DFT results

When Y7Ir2Te2 (yttrium iridium telluride) (space group Imm2) ((010)-plane biaxial strain: +1.5%) is calculated with MGGAC, the density of states within about 0.4 eV of the Fermi level is 0.668 states/eV per atom.
When TaMo2CN2 (space group P3m1) is calculated with PET-OMat-S (machine-learned potential) (remark: without LO-TO splitting), the top optical phonon is 696 cm-1.
We ran PBEsol on the Ca-Pt compound Ca8Pt (space group Fm-3m) (remark: without LO-TO splitting) and found that its top optical phonon is 220 cm-1.
We ran PBEsol on HgPb2Se2Te (space group Cm) and found that its mean distance from the Pb site to its 4 nearest neighbours is 3.042 Å.
When NiCoCr6Nb2Ta2 (space group P2/m) is calculated with HSEsol, the volume is 12.9 Å³/atom.
When MgCdSTe (space group I-4m2) is calculated with AM05, the energy of formation is -0.72 eV/atom.
When Ga4C2SSe (space group I-4) is calculated with optB88-vdW, the theoretical band gap is 1.47 eV.
When KZr2PbO6 (potassium zirconium lead oxide) (space group C2/c) is calculated with MACE-MPA-0 (machine-learned potential), the volume is 19.0 Å³/atom.
When the Mn-Co-Fe-Ni compound Mn3CoFe6Ni6 (space group I4mm) (uniaxial [001] strain of +3%, laterally clamped) is calculated with PBEsol, the net moment is 1.73 μB/atom.
We ran PBEsol on Hg3Cd2Se2TeS2 (space group Pm) (at p = 4.5 GPa) and found that its volume is 25.9 Å³/atom.
We ran rVV10 on C6Br4S4 (space group P21/c) and found that its volume is 21.4 Å³/atom.
We ran TPSS on SnGe5Se5Te (space group P2/m) (remark: doubtful: it includes the strain energy of another functional's geometry) and found that its energy of formation is -0.26 eV/atom.